Computed values

Q: What does PET-MAD-S 1.6+D3(BJ) (machine-learned potential) give for the (11-20) face of InZnAsSe in R3m, rhombohedral (4.2 Å film)?
A: The E_surf is 0.52 J m-2.

Q: What does DFT (r2SCAN) give for a neutral manganese interstitial (Mn_{i}) in MnCa5Se6 in C2/m, monoclinic (36-atom cell, from the pure elements)?
A: The formation energy E_f is 2.34 eV.

Q: What does DFT (r2SCAN) give for Hf substituting for Au in L12 AuCu3 in Pm-3m (1 in 8)?
A: The unit-cell edge length a is 3.746 Å, the ⟨d⟩ from the doped site to its 12 NNs is 2.664 Å and the ΔV_atom/V_atom is 0.767 %.

Task: estimate the DFT (r2SCAN) result for oxygen replacing nitrogen (O_{N}) in VLaN2 in P3_1, trigonal (1 in 18).
Answer: unit-cell edge length a 5.561 Å, length of lattice vector c 6.656 Å, ⟨d⟩ from the doped site to its 2 NNs 1.950 Å and ΔV_atom/V_atom -0.280 %

Q: What does DFT-LDA give for the (110) face of Co3MoW2 in Pmm2, orthorhombic (8.5 Å film)?
A: The DOS near EF (about ±0.2 eV) is 1.300 states/eV per atom.

Q: What does r²SCAN+rVV10 give for the (010) surface of Ta2SnO6 in C2/m (7.7 Å film)?
A: The CBM depth below vacuum is 2.89 eV.

Task: estimate the WC result for NiAs-type ScTe in P63/mmc.
Answer: DOS near EF (about ±0.4 eV) 0.809 states/eV per atom

Q: What does hybrid DFT (HSE06) give for the (10-10) surface of Po in R-3m (6.9 Å film)?
A: The DOS near EF (about ±0.2 eV) is 0.281 states/eV per atom.

Task: estimate the optB88-vdW result for selenium replacing phosphorus (SeP) in a sheet of AlLiP2S6 (1 in 8) (remark: doubtful: it includes the strain energy of another functional's geometry).
Answer: energy of substitution 3.27 eV

Q: What does DFT (PBEsol) give for the (10-10) face of HfMnSb2 in P-3m1, trigonal (13.7 Å film)?
A: The mean NN distance is 2.719 Å, the height difference between the highest and lowest nuclei in the film is 12.83 Å and the minimum nearest-neighbour distance is 2.654 Å.

Q: What does DFT (PBEsol) give for the (100) face of GaPd2Mn in I4/mmm, tetragonal (4.0 Å film)?
A: The workfunction is 4.42 eV.

Q: What does DFT (PBEsol) give for the (010) face of WUC2 in Pnma, orthorhombic (8.0 Å film)?
A: The E_surf is 3.35 J m-2.

Task: estimate the hybrid DFT (HSE06) result for ZnBeTe2 in Pmc2_1, orthorhombic.
Answer: theoretical largest energy gap near the Fermi level 2.401 eV and theoretical HOMO-LUMO energy gap ΔEHL 2.401 eV

Q: What does mBEEF give for Sb substituting for Se (next to 1 Cu and 2 In) in CuIn4AlSe8 in P-42m (1 in 16) (remark: doubtful: it includes the strain energy of another functional's geometry)?
A: The energy of substitution is 1.50 eV.

Task: estimate the DFT (PBEsol) result for Ga4B2N4AsP in Cm.
Answer: bulk modulus B0 167 GPa

Q: What does DFT (r2SCAN) give for neutral gallium on the phosphorus site (GaP) (site 1 of 6) in Ga7P6As in R3m, rhombohedral (42-atom cell)?
A: The mean outward relaxation of the nearest neighbours around the defect is 0.064 Å and the largest atomic shift in the host crystal is 0.105 Å.

Task: estimate the DFT (PBEsol) result for neutral aluminum on the rhodium site (AlRh) (site 1 of 2) in Al16Rh7Ti6 in Fm-3m, cubic (29-atom cell, from the pure elements).
Answer: formation energy E_f 2.94 eV

Q: What does DFT (r2SCAN) give for cadmium replacing indium (CdIn) (next to 2 As and 2 P) in ordered In0.6Ga0.4P0.8As0.2 in I-4m2, tetragonal (1 in 9)?
A: The energy of substitution is 1.02 eV.

Task: estimate the DFT (PBEsol) result for the (100) face of AgAuPdY in I-4m2, tetragonal (4.2 Å film).
Answer: theoretical energy gap 0.00 eV

Task: estimate the rev-vdW-DF2 result for ZrTaMo2S8 in P-6m2.
Answer: DOS near EF (about ±0.4 eV) 0.304 states/eV per atom

Q: What does DFT (r2SCAN) give for chromium replacing vanadium (Cr_{V}) in D022 Pt3V (1 in 9)?
A: The DOS near EF (about ±0.4 eV) is 0.847 states/eV per atom, the spin polarisation near the Fermi level is 36.51 %, the net spin magnetization integrated over the cell is 10.43 Bohr magnetons and the maximum spin magnetic moment on a single atom is 3.086 Bohr magnetons.

Task: estimate the SevenNet-l3i5 (machine-learned potential) result for Sn4Rh3 in R-3m, rhombohedral.
Answer: modulus of rigidity (Hill average) 21.76 GPa, modulus of elasticity (Hill average) 61.31 GPa, elastic stiffness constant C11 129.0 GPa, elastic stiffness constant C12 106.6 GPa, elastic stiffness constant C13 97.35 GPa and elastic stiffness constant C33 149.4 GPa

Task: estimate the hybrid DFT (HSE06) result for a (10-11) film of Ta5Nb2Ni6 (about 8 Å thick (on the ordered crystal's own axes), with Mo for the outermost Nb).
Answer: workfunction 4.49 eV

Task: estimate the SevenNet-0 (machine-learned potential) result for a neutral Zr vacancy (site 2 of 2) in ScZr3Pd12 in P4/mmm (32-atom cell, from the pure elements).
Answer: formation energy E_f 3.54 eV

Task: estimate the r²SCAN+D3(BJ) result for a neutral Nb vacancy in NbOCl2Br in C2 (30-atom cell).
Answer: net spin magnetization integrated over the cell 1 Bohr magnetons and maximum spin magnetic moment on a single atom 0.446 Bohr magnetons

Q: What does r²SCAN+SOC give for In substituting for Sn (site 1 of 3) in CaNb6Sn6 in P6/mmm (1 in 12) (remark: doubtful: it includes the strain energy of another functional's geometry)?
A: The energy of substitution is 0.56 eV.

Q: What does hybrid DFT (HSE06) give for a neutral tin vacancy defect (VSn) in ordered Sn0.5Ge0.5Si2N4 in I-4, tetragonal (56-atom cell) (remark: doubtful: two programs disagree under PBEsol)?
A: The maximum spin magnetic moment on a single atom is 0.588 Bohr magnetons.

Task: estimate the hybrid DFT (HSE06) result for the (010) surface of Pb4SnSe2Te3 in Imm2 (12.6 Å film).
Answer: CBM depth below vacuum 3.23 eV

Task: estimate the r²SCAN+D3(BJ) result for Sn2PSe2 in C2/m, monoclinic.
Answer: cell volume per atom 24.3 Å3/atom

Task: estimate the hybrid DFT (HSE06) result for a slab model of the (100) surface of SnAgNi2 (about 9 Å thick ({0001} on the underlying hexagonal axes), with Sb for the outermost Sn).
Answer: workfunction 4.55 eV

Task: estimate the DFT (PBEsol) result for a neutral carbon interstitial defect (C_{i}) in AuSr8As5 in I-4, tetragonal (28-atom cell).
Answer: theoretical HOMO-LUMO energy gap ΔEHL 0.386 eV

Task: estimate the DFT (PBEsol) result for WRu2Al in Fm-3m.
Answer: DOS near EF (about ±0.4 eV) 1.017 states/eV per atom